First-principles data

Task: estimate the PBE0 result for CaFe2O4-type BaDy$_2$O$_4$ (remark: without LO-TO splitting).
Answer: highest optical phonon frequency at Γ 582 1/cm